Simulation summary

With HSE06-D3(BJ)//r2SCAN+rVV10 with a CCSD(T) cluster correction, we obtain for the etch step (*O)3Si(OH) + HCOOH(g) → (*O)2Si(OCHO)(OH) + *OH (HCOOH breaking the Si-O back bond) on α-cristobalite SiO$_2$(101) surface with 4.9 single silanols/nm² (cell area 1.63 nm²) (remark: not checked against measurements) an energy change on adsorption of the intact reactant (negative if bound) of -0.80 eV and an E(product) − E(separated reactants) of 0.69 eV. Calculations on the reaction C2H2(g) → C2H2* (addition to dangling bonds; one C atom bonds to each site) at the two atoms of one dimer (bare Si and bare Si) on clean Si(001)-(2×1) surface (2.36 nm² supercell) with RPBE//r2SCAN+rVV10 (remark: not checked against measurements; one of the step's bonds has already formed) yield an energy of adsorption before reaction, with negative values for bound states of -0.16 eV.